DFT results

Ag$_2$Ga$_2$TeSe$_3$ (space group C2) / r2SCAN+rVV10 shifted to the HSE06 gap / zero-frequency electronic refractive index: 2.78 / electronic dielectric constant: 7.75 / n at 589 nm: 3.12 / optical anisotropy Δn in the long-wavelength limit: 0.050 / birefringence Δn at 589 nm: 0.125 / photon energy hν at the 1 per micron onset of direct absorption: 1.53 eV
Tl$_2$BaSe$_2$ (space group R$\bar{3}$m) / r2SCAN+rVV10 shifted to the HSE06 gap / zero-frequency electronic refractive index: 2.79 / electronic dielectric constant: 7.80 / n at 589 nm: 3.18 / optical anisotropy Δn in the long-wavelength limit: 0.056 / birefringence Δn at 589 nm: 0.027 / photon energy hν at the 1 per micron onset of direct absorption: 2.52 eV